aqueous cleavage of the Si-O bond of Si-OH at a bridgehead of the cage Si(OSiH2O)3SiH (a cluster model of SiO2) by H3PO4, 3 further explicit waters, etchant at 1 mol/L, associative path; ωB97M-V/SMD//B3LYP-D4 (remark: this method missed its lab check); Eel(product complex) − Eel(separated reactants): -49.9 kJ/mol
HF₂⁻-induced rupture of the Si–O linkage of Si(OH)₃-OH in aqueous medium, 4 further explicit waters, etchant at 1 mol/L, associative path; ωB97M-V/SMD//B3LYP-D4 (remark: this method missed its lab check); Eel(product complex) − Eel(separated reactants): -73.8 kJ/mol
aqueous oxidation of the Si-Si bond of Si(OH)3-SiH2PH2 (a cluster model of phosphorus-doped silicon) by peracetic acid, 3 further explicit waters, etchant at 1 mol/L, multistep oxidation; ωB97M-V/SMD//B3LYP-D4 (remark: this method missed its lab check); Eel(product complex) − Eel(separated reactants): -608.4 kJ/mol
acidic Al–As hydrolysis (cluster: AlCl₂(H₂O)-AsH₂, model for: AlAs, etchant: aq. H₃O⁺), 3 further explicit waters, etchant at 1 mol/L, hydrolysis; ωB97M-V/SMD//B3LYP-D4 (remark: this method missed its lab check; includes the metal's uptake of water; the metal may hold too few waters); Eel(product complex) − Eel(separated reactants): -157.5 kJ/mol
the aqueous cleavage of the Ge-Si bond of GeH(OH)2-SiH3 (a cluster model of SiGe) by water (helped by NH3), 3 further explicit waters, etchant at 1 mol/L, associative path; ωB97M-V/SMD//B3LYP-D4 (remark: this method missed its lab check); Eel(product complex) − Eel(separated reactants): -58.7 kJ/mol
splitting of the silicon model compound SiH₂(SiH₃)-SiH₃ at the Si-Si bond by the OH⁻ anion in water, 4 further explicit waters, etchant at 1 mol/L, associative path; ωB97M-V/SMD//B3LYP-D4 (remark: this method missed its lab check); Eel(product complex) − Eel(separated reactants): -121.5 kJ/mol